Q: What does r²SCAN+rVV10 give for Cs4USe4 [I-42m]?
A: The conduction-band density-of-states effective mass is 16 m0, the NC (300 K) is 1.5e+21 per cm³, the energy difference from the first conduction band to the next with the same spin is 0.13 eV, the E_CBM(opposite spin) − E_CBM is 0.92 eV, the effective mass (holes) is 50 m0 and the hole DOS mass mdh is 16 m0.

Task: estimate the r²SCAN+rVV10 result for C14H16N6O2 [Cc].
Answer: conduction-band density-of-states effective mass 10 m0, NC (300 K) 8e+20 per cm³, energy separation between the two lowest conduction bands 0.00 eV, effective mass (holes) 11 m0, hole DOS mass mdh 6.0 m0 and valence band effective density of states Nv at 300 K 3.7e+20 per cm³

Task: estimate the r²SCAN+rVV10 result for K2UNp2S6 [C2/m].
Answer: conduction-band density-of-states effective mass 3.5 m0, NC (300 K) 1.6e+20 per cm³, energy difference from the first conduction band to the next with the same spin 0.16 eV, E_CBM(opposite spin) − E_CBM 0.81 eV, effective mass (holes) 7.6 m0 and hole DOS mass mdh 8.4 m0

Task: estimate the DFT-r2SCAN result for Cu2(SeO3)2·H2O [P21/c].
Answer: conduction-band density-of-states effective mass 4.1 m0, NC (300 K) 2.1e+20 per cm³, energy difference from the first conduction band to the next with the same spin 0.00 eV, E_CBM(opposite spin) − E_CBM 0.21 eV, effective mass (holes) 7.2 m0 and hole DOS mass mdh 4.7 m0

Task: estimate the r²SCAN+rVV10 result for RbCeTe2 [R-3m].
Answer: conduction-band density-of-states effective mass 21 m0, NC (300 K) 2.4e+21 per cm³, energy difference from the first conduction band to the next with the same spin 0.00 eV, hole DOS mass mdh 27 m0, valence band effective density of states Nv at 300 K 3.6e+21 per cm³ and valence-band separation Ev1 − Ev2 within the VBM spin channel 0.81 eV

Task: estimate the r²SCAN+rVV10 result for K3TlU2Se6 [C2/m].
Answer: conduction-band density-of-states effective mass 9.5 m0, NC (300 K) 7.4e+20 per cm³, energy difference from the first conduction band to the next with the same spin 0.05 eV, E_CBM(opposite spin) − E_CBM 0.96 eV, effective mass (holes) 4.1 m0 and hole DOS mass mdh 4.3 m0

Q: What does r²SCAN+U+rVV10 give for CsTmMnBr6 [P312]?
A: The conduction-band density-of-states effective mass is 3.6 m0, the NC (300 K) is 1.7e+20 per cm³, the energy difference from the first conduction band to the next with the same spin is 0.01 eV, the E_CBM(opposite spin) − E_CBM is 0.02 eV, the effective mass (holes) is 7.3 m0 and the hole DOS mass mdh is 6.7 m0.

Q: What does DFT-r2SCAN give for SrZr6O2F22 [P63mc]?
A: The conduction-band density-of-states effective mass is 24 m0, the NC (300 K) is 2.9e+21 per cm³, the energy separation between the two lowest conduction bands is 0.00 eV, the hole DOS mass mdh is 23 m0, the valence band effective density of states Nv at 300 K is 2.8e+21 per cm³ and the splitting of the top two valence bands is 0.00 eV.

Q: What does DFT-r2SCAN give for GdYAg2O4 [P-3m1]?
A: The conduction-band density-of-states effective mass is 0.69 m0, the NC (300 K) is 1.4e+19 per cm³, the energy difference from the first conduction band to the next with the same spin is 0.55 eV, the effective mass (holes) is 3.2 m0, the hole DOS mass mdh is 14 m0 and the valence band effective density of states Nv at 300 K is 1.3e+21 per cm³.

Task: estimate the r²SCAN+rVV10 result for Ba2ThPuS6 [P21/c].
Answer: conduction-band density-of-states effective mass 5.8 m0, NC (300 K) 3.5e+20 per cm³, energy difference from the first conduction band to the next with the same spin 0.00 eV, E_CBM(opposite spin) − E_CBM 1.12 eV, effective mass (holes) 3.0 m0 and hole DOS mass mdh 1.7 m0

Task: estimate the DFT-r2SCAN result for ScOF [Pbca].
Answer: conduction-band density-of-states effective mass 6.7 m0, NC (300 K) 4.3e+20 per cm³, energy separation between the two lowest conduction bands 0.00 eV, effective mass (holes) 2.4 m0, hole DOS mass mdh 4.1 m0 and valence band effective density of states Nv at 300 K 2.1e+20 per cm³

Task: estimate the DFT-r2SCAN result for Ba3Dy2O5Cl2 [I4/mmm].
Answer: conduction-band density-of-states effective mass 0.67 m0, NC (300 K) 1.4e+19 per cm³, energy separation between the two lowest conduction bands 0.31 eV, effective mass (holes) 1.3 m0, hole DOS mass mdh 3.9 m0 and valence band effective density of states Nv at 300 K 1.9e+20 per cm³

Task: estimate the DFT-r2SCAN result for Ge2TeSe [R-3m].
Answer: conduction-band density-of-states effective mass 0.75 m0, NC (300 K) 1.6e+19 per cm³, energy separation between the two lowest conduction bands 0.00 eV, effective mass (holes) 0.035 m0, hole DOS mass mdh 0.10 m0 and valence band effective density of states Nv at 300 K 7.9e+17 per cm³

Q: What does DFT-r2SCAN give for RhSbSe [Pca21]?
A: The conduction-band density-of-states effective mass is 1.8 m0, the NC (300 K) is 6e+19 per cm³, the energy separation between the two lowest conduction bands is 0.05 eV, the effective mass (holes) is 0.44 m0, the hole DOS mass mdh is 1.4 m0 and the valence band effective density of states Nv at 300 K is 4.1e+19 per cm³.

Task: estimate the r²SCAN+rVV10 result for Tl3Pr2PmS6 [C2/m].
Answer: conduction-band density-of-states effective mass 2.9 m0, NC (300 K) 1.2e+20 per cm³, energy separation between the two lowest conduction bands 0.22 eV, effective mass (holes) 0.36 m0, hole DOS mass mdh 0.37 m0 and valence band effective density of states Nv at 300 K 5.6e+18 per cm³

Q: What does r²SCAN+U give for TlZnMoF6 [Imma]?
A: The conduction-band density-of-states effective mass is 2.3 m0, the NC (300 K) is 8.6e+19 per cm³, the energy difference from the first conduction band to the next with the same spin is 0.61 eV, the effective mass (holes) is 35 m0, the hole DOS mass mdh is 20 m0 and the valence band effective density of states Nv at 300 K is 2.2e+21 per cm³.